Calculations on a free-standing α-Al2O3(11-20) slab (corundum, R-3c) with 6 cation layers (Miller indices referred to a 4.8 × 4.8 × 13.0 Å cell, 2 H2O adsorbed per 36 Å² surface cell on each side) with r2SCAN on r2SCAN+rVV10 geometries (remark: not checked against measurements) yield an E_rel (refs. bulk R-3c α phase and free H2O, 0 K) of 84.2 meV per cation.